Calculations on Ruddlesden–Popper Ba$_{3}$O$_{7}$Sn$_{2}$ with DD-r²SCANH with spin-orbit coupling yield an excess of the least direct gap over the band gap by DD-r2SCANH of 0.26 eV.
With r2SCAN, we obtain for O$_{8}$TiZr$_{3}$ (#215) a bulk modulus of 229 GPa.
With a model fitted to full electron-phonon transport (PBEsol, on bands fitted to HSE06's, with spin-orbit coupling), we obtain for NbO$_{4}$RbTl$_{2}$ (#44) a best power factor with electrons, as a mean over directions, by a model fitted to full matrix elements of 2.1 μW/(cm K²).
With r2SCAN, we obtain for As$_{2}$BaMg$_{2}$O$_{8}$ (#148) a volume of 13.0 Å³ per atom.
With r²SCAN+rVV10, we obtain for the BiSSbTe$_{2}$ (11$\bar{2}$0) surface (#160) a surface energy of 0.49 J/m².
With r2SCAN, we obtain for GeHgNa$_{2}$O$_{4}$ (#82) a formation energy of -1.52 eV per atom.
With r2SCAN, we obtain for NbSbTi$_{2}$ (#123) a computed band gap of 0.00 eV.
With r2SCAN, we obtain for IrO$_{7}$Y$_{3}$ (#63) a net magnetic moment of 0.00 μB per atom.
With optB86b-vdW, we obtain for AgBiTe$_{2}$ (#166) a density of 8.15 g/cm³, an energy above competing phases of 12 meV/atom and a states at Fermi level of 0.14 per eV per atom. Measurements on AgBiTe2 (phase not stated) find a density of 8.14 g/cm³ (X-ray density).
With PBEsol, we obtain for 1T-Te$_{2}$Zr (remark: relaxed again to a volume 10% smaller than its try's) a resistivity at 300 K of 51.4 μΩ cm.
With r²SCAN+rVV10, we obtain for Mg2CdSe3 (Cmc21) (temperature: 300) a lattice thermal conductivity in its best direction at 300 K by the Boltzmann equation in r2SCAN of 5.89 W/(m K), a mean lattice thermal conductivity with one isotope of each element at 300 K by the Boltzmann equation in r2SCAN of 5.40 W/(m K), a share of the heat-carrying phonons' scattering that is by four-phonon collisions at 300 K by the Boltzmann equation in r2SCAN of 18.0 %, a free path beyond which half of the heat is carried at 300 K by the Boltzmann equation in r2SCAN of 101.5 nm, a lattice thermal conductivity along a at 300 K by the Boltzmann equation in r2SCAN of 4.75 W/(m K) and a lattice thermal conductivity along b at 300 K by the Boltzmann equation in r2SCAN of 5.05 W/(m K).
Calculations on Ag$_{2}$MgZn (#225) with r2SCAN yield a phonon-limited resistivity at 300 K along the best direction in r2SCAN of 4.78 μΩ cm, a ratio of the highest to the lowest resistivity by direction in r2SCAN of 1.00, a phonon-limited resistivity at 77 K by Ziman's formula in r2SCAN of 0.97 μΩ cm, a rise of the phonon-limited resistivity with temperature at 300 K in r2SCAN of 0.348 % per K, a Drude lifetime of the electrons at 300 K in r2SCAN of 12.8 fs and a plasma energy in r2SCAN of 8.94 eV.
Calculations on CuAu-type As$_{2}$GaIn with r²SCAN with spin-orbit coupling yield a split-off energy of the valence edge in r2SCAN of 0.338 eV, a spin splitting at the valence edge in r2SCAN of 0.000 meV, a linear coefficient of the valence edge's spin splitting in r2SCAN of 0.05 eV Å, a share of Rashba's pattern in the valence edge's spins in r2SCAN of 0.00 % and a spin splitting at the conduction edge in r2SCAN of 0.000 meV.
Calculations on Ge$_{3}$SeTe$_{2}$ (#164) with r²SCAN+rVV10 yield a shear modulus of 49 GPa and a Young's modulus of 114 GPa.
Calculations on HfMoSb$_{4}$ (#8) with HSE06 yield a formation energy of -0.28 eV per atom.
With Meep, on r²SCAN, we obtain for Al$_{4}$Fe$_{5}$Si (#123) a wire-grid extinction ratio at 365 nm of 27.3 dB and a wire-grid transmittance at 365 nm of 65 %.